Calculated properties

crystal & space group & method & computed minimum direct band gap [eV] \\
\hline
Be$_{3}$CoS$_{4}$ & No. 121 & HSE & 3.18 \\
BaCoN & Pnma & HSE & 0.90 \\
LuBi3O6 & R3 & HSE & 3.43 \\
LiY$_{3}$MgAs$_{4}$ & No. 160 & HSE & 1.45 \\